At the r2SCAN level, the 193Ir Mössbauer spectrum of TiRhIr2 (P4/mmm) shows a quadrupole splitting (Ir) of -0.87 mm/s, a field gradient Vzz (Ir) of -5.33 ×10²¹ V/m² and a field gradient's asymmetry (Ir) of 0.63.
At the r2SCAN level, the 193Ir Mössbauer spectrum of LiSr₃IrO₆ (C2/c, no. 15) shows a quadrupole splitting (Ir) of 3.66 mm/s, a field gradient Vzz (Ir) of 23.5 ×10²¹ V/m² and a field gradient's asymmetry (Ir) of 0.25.
According to r2SCAN, the 197Au Mössbauer spectrum of Ca₂Pt₄AuGa₃ (P4̄m2, no. 115) has a quadrupole splitting (Au) of -0.33 mm/s, a field gradient Vzz (Au) of -3.09 ×10²¹ V/m² and a field gradient's asymmetry (Au) of 0.00.
According to r2SCAN, the 197Au Mössbauer spectrum of Pd₂PtAu (R3m, no. 160) has a quadrupole splitting (Au) of 0.24 mm/s, a field gradient Vzz (Au) of 2.22 ×10²¹ V/m² and a field gradient's asymmetry (Au) of 0.00.
At the r2SCAN level, the 197Au Mössbauer spectrum of CaAuSb (P6₃mc, no. 186) shows a quadrupole splitting (Au) of 3.28 mm/s, a field gradient Vzz (Au) of 30.9 ×10²¹ V/m² and a field gradient's asymmetry (Au) of 0.00.
According to r2SCAN, the 193Ir Mössbauer spectrum of Ba₈IrPt₂ (C2/m, no. 12) has a quadrupole splitting (Ir) of -0.75 mm/s, a field gradient Vzz (Ir) of -4.55 ×10²¹ V/m² and a field gradient's asymmetry (Ir) of 0.65.
At the r2SCAN level, the 197Au Mössbauer spectrum of Mg₆AgAu (P6̄m2, no. 187) shows a quadrupole splitting (Au) of -0.64 mm/s, a field gradient Vzz (Au) of -6.05 ×10²¹ V/m² and a field gradient's asymmetry (Au) of 0.00.
At the r2SCAN level, the 193Ir Mössbauer spectrum of IrSbS (Pca21) shows a quadrupole splitting (Ir) of -1.10 mm/s, a field gradient Vzz (Ir) of -6.85 ×10²¹ V/m² and a field gradient's asymmetry (Ir) of 0.51.
According to r2SCAN, the 193Ir Mössbauer spectrum of Ta₆Rh₅Ir (Immm, no. 71) has a quadrupole splitting (Ir) of -0.29 mm/s.
At the r2SCAN level, the 193Ir Mössbauer spectrum of Cr₂RhIr (Pmm2, no. 25) shows a quadrupole splitting (Ir) of -1.89 mm/s, a field gradient Vzz (Ir) of -12.3 ×10²¹ V/m² and a field gradient's asymmetry (Ir) of 0.09.
At the r2SCAN level, the 197Au Mössbauer spectrum of SrCaAu6 (Pm-3) shows a quadrupole splitting (Au) of -2.73 mm/s, a field gradient Vzz (Au) of -25.7 ×10²¹ V/m² and a field gradient's asymmetry (Au) of 0.06.
According to r2SCAN, the 193Ir Mössbauer spectrum of Mg3Ir (P63cm) has a quadrupole splitting (Ir) of -0.71 mm/s, a field gradient Vzz (Ir) of -4.41 ×10²¹ V/m² and a field gradient's asymmetry (Ir) of 0.49.
According to r2SCAN, the 197Au Mössbauer spectrum of NiPd₁₂Au₆ (R3̄, no. 148) has a quadrupole splitting (Au) of -0.12 mm/s, a field gradient Vzz (Au) of -1.13 ×10²¹ V/m² and a field gradient's asymmetry (Au) of 0.32.
At the r2SCAN level, the 193Ir Mössbauer spectrum of Y3Mg2RuIr2Zn (Amm2) shows a quadrupole splitting (Ir) of 2.30 mm/s, a field gradient Vzz (Ir) of 14.0 ×10²¹ V/m² and a field gradient's asymmetry (Ir) of 0.63.
At the r2SCAN level, the 197Au Mössbauer spectrum of CaAu₄Zn₉ (I4/mcm, no. 140) shows a quadrupole splitting (Au) of -1.20 mm/s, a field gradient Vzz (Au) of -11.3 ×10²¹ V/m² and a field gradient's asymmetry (Au) of 0.01.
According to r2SCAN, the 197Au Mössbauer spectrum of YAuOTe (P4/nmm, no. 129) has a quadrupole splitting (Au) of 0.41 mm/s, a field gradient Vzz (Au) of 3.90 ×10²¹ V/m² and a field gradient's asymmetry (Au) of 0.00.